{"compound": "bare Co(0001) slab", "system": "surface Co atom (bonded to 9 Co, and to C of the adsorbate; 0.1 Å above the adsorbate-free surface's top heavy atom; one of 3 alike) beside reacted SiMe3(NHSiMe3) (split into C5H16NSi2 (on Co) and CH3 (on Co)), θ = 0.68 nm⁻²", "method": "RPBE ΔSCF on r2SCAN+rVV10 geometries", "remark": "its lab check passed, but had no case like this; its calibration, in a metal, may not carry over; other products may be lower; about the mean of a spin-split line", "core-level Co 2p3/2 binding energy (from the Fermi level, calibrated to one measured line) [eV]": 778.17}